{"formula": "AlH₂I* → AlHI* + H* on Al/Rh-terminated RhAl(110)", "xc": "rev-vdW-DF2", "remark": "this method missed its lab check", "energy of the transition state relative to the gas-phase reactant [eV]": -3.20}
{"formula": "TiN (100), bare", "case": "reaction HfCl4 → HfCl3* + Cl* at a full inhibitor layer of bis(dimethylamino)dimethylsilane (bound by SiMe2(NMe2)2 → SiC4H12N* + C2H6N*; 1.1 per nm²), less one molecule per cell,, at a gas pressure of 10 Pa, in a 1.78 nm² simulation cell", "xc": "transition-state theory on r2SCAN+rVV10", "remark": "not checked against measurements; with estimated vibrations", "log10 of the prefactor of the reaction from the adsorbed state in s⁻¹ (250 °C)": 13.1}
{"formula": "unsupported (011) nanosheet comprising 8 cationic layers of orthorhombic Pca21-HfO₂", "case": "polar c axis, 1×2 supercell, 1 F⁻ adsorbed on the positive surface and as many O replaced by F on the negative surface per 74 Å² cell", "xc": "r2SCAN+rVV10", "remark": "not checked against measurements; the k-mesh can miss a band edge", "electron affinity (from the bulk band edge, polarization's positive face) [eV]": 2.28, "electron affinity (from the bulk band edge, polarization's negative face) [eV]": 2.66}
{"formula": "Si-terminated bare CoSi₂(111) surface (outermost trilayer Si-Co-Si)", "case": "surface Si atom (bonded to 3 Co and Si, and to N of the adsorbate; 0.1 Å above the adsorbate-free surface's top heavy atom) beside intact adsorbed N2O, at a coverage of 0.91/nm²", "xc": "r2SCAN+rVV10", "remark": "at best metastable, as a reacted form is lower", "shortest bond length Si-Co [Å]": 2.21, "longest bond length Si-Co [Å]": 2.38, "bond length Si-Si [Å]": 2.61, "bond length Si-N (to the adsorbate) [Å]": 1.81}
{"formula": "α-quartz SiO2", "sg": "P3221", "case": "B on Si's site next to P on Si's site, in its lowest form at each charge", "xc": "HSEsol", "remark": "not checked against measurements", "relaxation volume (charge 0) [Å³]": -16.6, "slope of the formation energy with tensile biaxial strain in the (001) plane (charge 0) [meV/%]": 62, "slope of the formation energy with tensile strain under uniaxial stress along [100] (charge 0, minimum over orientations) [meV/%]": 22, "slope of the formation energy with tensile strain under uniaxial stress along [100] (charge 0, maximum over orientations) [meV/%]": 35}
{"formula": "gas-phase reaction Al(CH3CH(CH2)CH3)3 → Al(CH3CH(CH2)CH3)2(CH3) + CH3CHCH2", "xc": "r2SCAN+rVV10//PBE0-D3(BJ)", "remark": "not checked against measurements", "reaction enthalpy at 298 K [kJ/mol]": 82.9}
{"formula": "gaseous CrO2(OH)2", "case": "name: dihydroxodioxochromium", "xc": "ωB97M-V//ωB97X-D3(BJ)", "change in the cation's energy on relaxing from the neutral's geometry [eV]": -0.64, "change in the anion's energy on relaxing from the neutral's geometry [eV]": -0.73}
{"formula": "Σ11 (110) twist grain boundary in bcc Ta", "xc": "RPBE", "remark": "the same calculation in r2SCAN missed its lab check", "grain boundary energy [J/m²]": 0.655}
{"formula": "surface reaction MoF₅(ads) + Zn(ads) → MoF₄(ads) + ZnF(ads) on Mo(110)", "xc": "r2SCAN+rVV10//rev-vdW-DF2", "remark": "the same calculation in rev-vdW-DF2 missed its lab check; only an estimate, as no saddle converged", "activation barrier from the separately adsorbed reactants [eV]": 0.47}
{"formula": "β-Si3N4(0001) with 6.0 NH2 and 6.0 NH per nm²", "case": "etch step (*N)2(*NH)SiBr + HF(g) → (*N)2(*NH)SiF + HBr(g) (HF replacing Br), 1.50 nm² cell", "xc": "HSE06-D3(BJ)//r2SCAN+rVV10", "remark": "r2SCAN+rVV10 missed its lab check on barriers", "activation barrier (from the adsorbed state) [eV]": 1.60, "transition-state energy (relative to the separated reactants) [eV]": 0.92, "reverse barrier (from the adsorbed products) [eV]": 1.70}
{"formula": "two-atom system of uncharged Al and W in free space", "case": "in the lowest electronic state located", "xc": "scalar-relativistic r2SCAN", "highest occupied orbital energy (1.2 Å apart) [eV]": -4.18, "highest occupied orbital energy (1.3 Å apart) [eV]": -4.32, "highest occupied orbital energy (1.4 Å apart) [eV]": -4.48, "highest occupied orbital energy (1.5 Å apart) [eV]": -4.19, "highest occupied orbital energy (1.6 Å apart) [eV]": -3.92, "highest occupied orbital energy (1.8 Å apart) [eV]": -4.61}
{"formula": "a (001) superlattice of anatase TiO2 and HfO2", "case": "1 and 1 cation planes in turn, stress-free, space group C2, the ideal anatase cell's axes a ≤ b, single domain at 0 K and fixed strain", "xc": "r2SCAN+rVV10 with PBEsol's Born charges and ε∞", "remark": "this method missed its lab check; the cell is polar, so this may be a frozen ferroelectric's response", "mean static permittivity": 42.0, "static permittivity normal to the layers": 22.8, "static permittivity along a": 51.5, "static permittivity along b": 51.5, "static permittivity along c": 23.1}
{"formula": "c-Si", "case": "substitutional aluminum dopant neighboring a substitutional boron dopant (AlSi–BSi), lowest-energy configuration for each charge state", "xc": "HSE06", "remark": "a charge isn't stable at this strain", "transition level above the valence band top at +2% biaxial strain in the (001) plane in the most favourable orientation (0/-1) [eV]": -0.021}
{"formula": "In₂O₃ in the amorphous state", "case": "O atom (bonded to 4 In at 2.09 to 2.52 Å), pristine, quenched model 1", "xc": "HSE06 on r2SCAN geometries", "remark": "such values missed their lab check; a learned potential made the glass", "quadrupole coupling C_Q of ¹⁷O [MHz]": 2.53}
{"formula": "interstitial N solute at the [11̄0] Σ9 (221) symmetric tilt grain boundary in CsCl-type NiAl", "case": "area per solute atom of 0.74 nm²", "xc": "r2SCAN", "remark": "not checked against measurements", "segregation energy from an interstitial site in bulk NiAl (negative if bound) (most stable site) [eV]": -1.35}
{"formula": "hexagonal La₂O₃", "case": "missing oxygen atom neighboring a missing oxygen atom (VO–VO), charge -3, spin 3/2, on the O site with 4 La at a mean 2.39 Å and the O site with 4 La at a mean 2.39 Å, about C2h symmetry, nucleus: O with 4 La at 2.34 to 2.44 Å, 4.65 Å from the atom with the most spin, mean of 4 alike", "xc": "DD-PBE0 on HSE06 geometries", "remark": "the ground state is unsure", "isotropic ¹⁷O hyperfine coupling a [MHz]": -0.51, "axial ¹⁷O hyperfine coupling b (A∥ = a + 2b) [MHz]": -0.47, "net spin on the atom (in its Voronoi cell) [electrons]": 0.032}